## IrI3 adsorbate on the Al/Ir-terminated IrAl(110) facet
rev-vdW-DF2 results
remark: this method missed its lab check on binding energies; some starts fell apart, so it may be short-lived
harmonic free energy of adsorption at 10 Pa (200 °C): -4.38 eV
harmonic free energy of adsorption at 10 Pa (300 °C): -4.07 eV
harmonic free energy of adsorption at 10 Pa (400 °C): -3.77 eV

## HN(CH$_{3}$)$_{2}$* on TiSi$_{2}$(131) (C54 phase, Si/Ti termination, cell with a < b < c)
optB88-vdW//rev-vdW-DF2 results
remark: the same calculation in rev-vdW-DF2 missed its lab check on binding energies
harmonic free energy of adsorption at 10 Pa (200 °C): -0.48 eV
harmonic free energy of adsorption at 10 Pa (300 °C): -0.23 eV
harmonic free energy of adsorption at 10 Pa (400 °C): 0.01 eV

## Al(CH$_{3}$)$_{3}$_ads on copper (111)
optB88-vdW//rev-vdW-DF2 results
remark: the same calculation in rev-vdW-DF2 missed its lab check on binding energies
harmonic free energy of adsorption at 10 Pa (200 °C): 0.37 eV
harmonic free energy of adsorption at 10 Pa (300 °C): 0.61 eV
harmonic free energy of adsorption at 10 Pa (400 °C): 0.86 eV

## SiI$_{3}$OH on a tetragonal MoSi$_{2}$(110) surface terminated by both Mo and Si atoms
rev-vdW-DF2 results
remark: this method missed its lab check on binding energies
harmonic free energy of adsorption at 10 Pa (200 °C): -1.59 eV
harmonic free energy of adsorption at 10 Pa (300 °C): -1.31 eV
harmonic free energy of adsorption at 10 Pa (400 °C): -1.03 eV

## SiH$_{3}$CH$_{3}$ on the Ni/Si-terminated NiSi(010) surface (b < a < c setting)
r2SCAN+rVV10//rev-vdW-DF2 results
remark: the same calculation in rev-vdW-DF2 missed its lab check on binding energies
harmonic free energy of adsorption at 10 Pa (200 °C): 0.14 eV
harmonic free energy of adsorption at 10 Pa (300 °C): 0.38 eV
harmonic free energy of adsorption at 10 Pa (400 °C): 0.63 eV

## CH$_{3}$CCH adsorbed on the Si-terminated NbSi$_{2}$(10$\bar{1}$2) surface
optB88-vdW//rev-vdW-DF2 results
remark: the same calculation in rev-vdW-DF2 missed its lab check on binding energies
harmonic free energy of adsorption at 10 Pa (200 °C): -1.16 eV
harmonic free energy of adsorption at 10 Pa (300 °C): -0.88 eV
harmonic free energy of adsorption at 10 Pa (400 °C): -0.61 eV

## HfBr$_{3}$ bound to the Si-terminated (210) face of HfSi (unit cell with b < c < a)
optB88-vdW//rev-vdW-DF2 results
remark: the same calculation in rev-vdW-DF2 missed its lab check on binding energies
harmonic free energy of adsorption at 10 Pa (200 °C): -2.55 eV
harmonic free energy of adsorption at 10 Pa (300 °C): -2.27 eV
harmonic free energy of adsorption at 10 Pa (400 °C): -1.99 eV

## CF$_{2}$O_ads on ruthenium (0001)
rev-vdW-DF2 results
remark: this method missed its lab check on binding energies; some starts fell apart, so it may be short-lived
harmonic free energy of adsorption at 10 Pa (200 °C): 0.38 eV
harmonic free energy of adsorption at 10 Pa (300 °C): 0.64 eV
harmonic free energy of adsorption at 10 Pa (400 °C): 0.90 eV

## SiF2 adsorbed on Si-terminated tetragonal WSi2(112)
RPBE//rev-vdW-DF2 results
remark: the same calculation in rev-vdW-DF2 missed its lab check on binding energies
harmonic free energy of adsorption at 10 Pa (200 °C): -0.07 eV
harmonic free energy of adsorption at 10 Pa (300 °C): 0.19 eV
harmonic free energy of adsorption at 10 Pa (400 °C): 0.44 eV

## Cu(hfac)(vtms) adsorbed on Al-terminated θ-CuAl2(001), hfac: hexafluoroacetylacetonate, vtms: vinyltrimethylsilane, SiC5H12
r2SCAN+rVV10//rev-vdW-DF2 results
remark: the same calculation in rev-vdW-DF2 missed its lab check on binding energies
harmonic free energy of adsorption at 10 Pa (200 °C): -2.04 eV
harmonic free energy of adsorption at 10 Pa (300 °C): -1.72 eV
harmonic free energy of adsorption at 10 Pa (400 °C): -1.41 eV

## O$_{3}$_ads on nickel (111)
optB88-vdW//rev-vdW-DF2 results
remark: the same calculation in rev-vdW-DF2 missed its lab check on binding energies; a stray imaginary mode, so a lower structure may lie near; some starts fell apart, so it may be short-lived
harmonic free energy of adsorption at 10 Pa (200 °C): -1.88 eV
harmonic free energy of adsorption at 10 Pa (300 °C): -1.64 eV
harmonic free energy of adsorption at 10 Pa (400 °C): -1.40 eV

## PF3 adsorbed on Al/Ni-terminated NiAl(110)
RPBE//rev-vdW-DF2 results
remark: the same calculation in rev-vdW-DF2 missed its lab check on binding energies
harmonic free energy of adsorption at 10 Pa (200 °C): 0.77 eV
harmonic free energy of adsorption at 10 Pa (300 °C): 1.01 eV
harmonic free energy of adsorption at 10 Pa (400 °C): 1.26 eV